Simulation summary

According to r²SCAN-D4//ωB97X-D3(BJ), the gas-phase dissociation Ir(Me-amd)(cod) → Ir(cod) + Me-amd (Me-amd: N,N'-dimethylacetamidinato, cod: 1,5-cyclooctadiene) (remark: not checked against measurements) has a bond dissociation energy (BDE) at 0 K of 4.68 eV.

At the B2GP-PLYP-D3(BJ)//ωB97X-D3(BJ) level, the gas-phase dissociation Sn(OH)4 → Sn(OH)3 + OH (remark: not checked against measurements) shows a bond dissociation energy (BDE) at 0 K of 3.74 eV.

At the CCSD(T)//ωB97X-D3(BJ) level, the gas-phase dissociation SiMe2(tBu) → SiMe(tBu) + CH3 (remark: not checked against measurements) shows a bond dissociation energy (BDE) at 0 K of 2.70 eV.

According to B2GP-PLYP-D3(BJ)//ωB97X-D3(BJ), the gas-phase dissociation B(O)Me → BO + CH3 (remark: not checked against measurements) has a bond dissociation energy (BDE) at 0 K of 4.84 eV.

According to r²SCAN-D4//ωB97X-D3(BJ), the gas-phase dissociation Cu(OH)(Me-amd) → Cu(Me-amd) + OH (Me-amd: N,N'-dimethylacetamidinato) (remark: not checked against measurements) has a bond dissociation energy (BDE) at 0 K of 3.59 eV.

According to ωB97M-V//ωB97X-D3(BJ), the gas-phase dissociation CuCp(py) → CuCp + pyridine (py: pyridine) (remark: not checked against measurements) has a bond dissociation energy (BDE) at 0 K of 1.52 eV.

At the B2GP-PLYP-D3(BJ)//ωB97X-D3(BJ) level, the gas-phase dissociation HfCp2(OH) → HfCp(OH) + Cp (remark: not checked against measurements) shows a bond dissociation energy (BDE) at 0 K of 4.55 eV.

At the B2GP-PLYP-D3(BJ)//ωB97X-D3(BJ) level, Si2H5Cl → SiH3SiHCl + H (gas phase) (parent molecule: chlorodisilane) (remark: not checked against measurements) shows a bond dissociation energy (BDE) at 0 K of 3.67 eV.

According to PBE0-D3(BJ)//ωB97X-D3(BJ), the gas-phase dissociation CoEt(CO)3 → Co(CO)3 + C2H5 (remark: not checked against measurements; the double hybrid and the other functionals disagree) has a bond dissociation energy (BDE) at 0 K of 1.64 eV.

At the r²SCAN-D4//ωB97X-D3(BJ) level, IrOI2 → IrI2 + O (gas phase) (remark: not checked against measurements) shows a bond dissociation energy (BDE) at 0 K of 4.76 eV.

At the PBE0-D3(BJ)//ωB97X-D3(BJ) level, the gas-phase dissociation 1,2,4,5-C6H2F4 → C6HF4 (SMILES Fc1[c]c(F)c(F)cc1F) + H (parent molecule: 1,2,4,5-tetrafluorobenzene) (remark: not checked against measurements) shows a bond dissociation energy (BDE) at 0 K of 4.90 eV.

At the ωB97M-V//ωB97X-D3(BJ) level, SiCl2(NiPr2) → SiCl(NiPr2) + Cl (gas phase) (remark: not checked against measurements) shows a bond dissociation energy (BDE) at 0 K of 2.62 eV.

At the ωB97M-V//ωB97X-D3(BJ) level, the gas-phase dissociation MnMe2 → MnMe + CH3 (remark: not checked against measurements; a ground state's spin is unsure) shows a bond dissociation energy (BDE) at 0 K of 2.83 eV.

At the PBE0-D3(BJ)//ωB97X-D3(BJ) level, the gas-phase dissociation ScCl2(OEt) → ScCl(OEt) + Cl (remark: not checked against measurements) shows a bond dissociation energy (BDE) at 0 K of 5.19 eV.

According to r²SCAN-D4//ωB97X-D3(BJ), SbO2Cl → SbOCl + O (gas phase) (remark: not checked against measurements) has a bond dissociation energy (BDE) at 0 K of 2.34 eV.

According to CCSD(T)//ωB97X-D3(BJ), the AlH3 + AsH3 dissociation channel of the isolated AlH3(AsH3) molecule (remark: not checked against measurements) has a bond dissociation energy (BDE) at 0 K of 0.42 eV.

At the CCSD(T)//ωB97X-D3(BJ) level, the SnH(OH) + OH dissociation channel of the isolated SnH(OH)2 molecule (remark: not checked against measurements) shows a bond dissociation energy (BDE) at 0 K of 2.37 eV.

At the PBE0-D3(BJ)//ωB97X-D3(BJ) level, the gas-phase dissociation ZrF4(NCMe) → ZrF3(NCMe) + F (NCMe: acetonitrile) (remark: not checked against measurements) shows a bond dissociation energy (BDE) at 0 K of 6.55 eV.

At the B2GP-PLYP-D3(BJ)//ωB97X-D3(BJ) level, the gas-phase dissociation SiMe(vinyl) → Si(vinyl) + CH3 (remark: not checked against measurements) shows a bond dissociation energy (BDE) at 0 K of 3.11 eV.

At the PBE0-D3(BJ)//ωB97X-D3(BJ) level, the gas-phase dissociation GeMe3(CH2tBu) → GeMe3 + CH2tBu (remark: not checked against measurements) shows a bond dissociation energy (BDE) at 0 K of 3.18 eV.

According to ωB97M-V//ωB97X-D3(BJ), CoBr(CO)2 → Co(CO)2 + Br (gas phase) (remark: not checked against measurements; the double hybrid and the other functionals disagree) has a bond dissociation energy (BDE) at 0 K of 3.35 eV.

At the r²SCAN-D4//ωB97X-D3(BJ) level, the SiH2 + SiH3O dissociation channel of the isolated SiH2(OSiH3) molecule (remark: not checked against measurements) shows a bond dissociation energy (BDE) at 0 K of 4.61 eV.

At the r²SCAN-D4//ωB97X-D3(BJ) level, TaO2F → TaOF + O (gas phase) (remark: not checked against measurements) shows a bond dissociation energy (BDE) at 0 K of 6.94 eV.

According to B2GP-PLYP-D3(BJ)//ωB97X-D3(BJ), the W(CO)4 + C2H4 dissociation channel of the isolated W(C2H4)(CO)4 molecule (remark: not checked against measurements) has a bond dissociation energy (BDE) at 0 K of 1.79 eV.

At the r²SCAN-D4//ωB97X-D3(BJ) level, CF2ClBr → CFClBr + F (gas phase) (remark: not checked against measurements) shows a bond dissociation energy (BDE) at 0 K of 4.73 eV.

According to CCSD(T)//ωB97X-D3(BJ), the gas-phase dissociation CoCp(CO)2 → CoCp(CO) + CO (remark: not checked against measurements; some of this molecule's thresholds have a large triples correction) has a bond dissociation energy (BDE) at 0 K of 1.92 eV.

According to PBE0-D3(BJ)//ωB97X-D3(BJ), the gas-phase dissociation SeCl(SMe) → Se(SMe) + Cl (remark: not checked against measurements) has a bond dissociation energy (BDE) at 0 K of 2.39 eV.

According to CCSD(T)//ωB97X-D3(BJ), PdF3 → PdF2 + F (gas phase) (remark: not checked against measurements; a ground state's spin is unsure) has a bond dissociation energy (BDE) at 0 K of 1.88 eV.

At the B2GP-PLYP-D3(BJ)//ωB97X-D3(BJ) level, the gas-phase dissociation AlCl2(Me-amd) → AlCl(Me-amd) + Cl (Me-amd: N,N'-dimethylacetamidinato) (remark: not checked against measurements) shows a bond dissociation energy (BDE) at 0 K of 5.32 eV.

According to ωB97M-V//ωB97X-D3(BJ), SF2Br → SFBr + F (gas phase) (remark: not checked against measurements) has a bond dissociation energy (BDE) at 0 K of 2.07 eV.

At the PBE0-D3(BJ)//ωB97X-D3(BJ) level, SnF(NH2)2 → Sn(NH2)2 + F (gas phase) (remark: not checked against measurements) shows a bond dissociation energy (BDE) at 0 K of 3.15 eV.

According to ωB97M-V//ωB97X-D3(BJ), Si(O)H(OH) → SiO(OH) + H (gas phase) (remark: not checked against measurements) has a bond dissociation energy (BDE) at 0 K of 3.75 eV.